crystal & system & method & remark & result \\
\hline
product complex of the gas-phase protolysis Cu(P(CH3)3)Cp + CH3OH → Cu(P(CH3)3)(CH3O) + CpH & multiplicity: singlet & ωB97X-D3(BJ) & - & entropy at 298 K and 1 bar relative to the separated reactants -158.7 J/(mol K); total Hirshfeld charge on the first reactant's atoms 0.42 e \\
interstitial silver near the interface between amorphous Al$_2$O$_3$ and the underlying amorphous InGa$_3$Zn$_2$O$_8$ & 1.5 Å past interface 2 into the amorphous InGa$_3$Zn$_2$O$_8$, for q = +3 bound to 4 O, for q = +1 bound to 3 O + 1 Zn & hybrid DFT (HSE06) & one site in one model; the defect moves or rebonds away from this site; this method missed its lab check & isotropic Ag-107 hyperfine coupling of the atom with the most spin (charge state +2) 126.0 MHz \\
bare hexagonal La2O3(0001) & band of the antisymmetric C-H stretch of CH3 bonded to N (the lower in wavenumber of 2 such; one mode per cell) at the reacting site after the step SiMe3(NMe2) → SiMe3* + NMe2*, 1.2 nm² cell & r²SCAN+rVV10 & such values missed their lab check in r2SCAN+rVV10; the product may have lower forms & harmonic wavenumber 2953 cm-1; anharmonic wavenumber (Morse estimate) 2819 cm-1; harmonic wavenumber with D in place of H 2183 cm-1 \\
Si-N bond-breaking reaction in wet etching of silicon nitride (modeled as a Si(NHSiH$_3$)(NH$_2$)$_2$-NH$_2$ cluster) by aqueous HF$_2$⁻ with NH$_4$⁺ & explicit solvation by 3 extra waters, 1 molar etchant in preassociated form, associative channel & r²SCAN-D4/SMD//B3LYP-D4 & this method missed its lab check; the change with temperature is unreliable; ωB97M-V's Si-N barriers are far below those from measured etch rates & log10 of the Eyring rate per bond in s⁻¹ (80 °C, 1 mol/L of preassociated etchant) 8.5 \\
amorphous oxide of Ga and Zn in the atomic ratio 2:1 & Ga atom (bonded to 4 O; 3.48 Å from the defect) at interstitial H (charge -1; as H on metal; nearest metals Zn at 1.7 Å, Ga at 1.7 Å, Ga at 2.8 Å, Ga at 3.0 Å and Ga at 3.4 Å) & DFT (r2SCAN) & such values missed their lab check; a learned potential made the glass; usually not the lowest form at this charge & quadrupole coupling C_Q of ⁷¹Ga -17.5 MHz; field-gradient asymmetry η 0.40 \\
(001)-oriented monoclinic HfO$_2$ after surface hydroxylation (7.6 × 10¹⁴ OH/cm² in bridging sites) & Hf atom (in C2H6HfN; bonded to N, and to 4 O of the surface) of the adsorbed product of the step O-H* + (O)2Hf(NMe2)2* → (O)3Hf(NMe2)* + HNMe2 (earlier: Hf(NMe2)4 binds at O-H and loses NMe2 as HNMe2, then the grafted group loses NMe2 as HNMe2 to another O-H), at a coverage of 0.95/nm² & HSE06 ΔSCF on r²SCAN+rVV10 geometries & its lab check passed, but had no case like this; its calibration, in a metal, may not carry over; the product may have lower forms; less sure for a transition metal in a compound & core-level Hf 4f7/2 binding energy (from the vacuum level of the adsorbate-free surface, calibrated to one measured line) 20.42 eV \\
N_2O≡Al in place of N_2O≡Si• near the interface of Si$_4$O$_5$N$_2$ on Si(001) & distance from interface 1 into the amorphous Si$_4$O$_5$N$_2$: 4.1 Å & hybrid DFT (HSE06) & one site in one model; shallow levels aren't counted & stable charge across the gap of Si 0.00 e \\
amorphous Ga-Zn oxide (Ga:Zn = 1:5) & O atom (bonded to 4 Zn; 3.65 Å from the defect) at interstitial H (charge +1; as a hydroxyl; nearest metals Ga at 2.4 Å, Zn at 2.4 Å, Zn at 2.5 Å, Ga at 2.6 Å and Zn at 2.7 Å) & HSE06 on r²SCAN geometries & such values missed their lab check; a learned potential made the glass & quadrupole coupling C_Q of ¹⁷O -1.43 MHz \\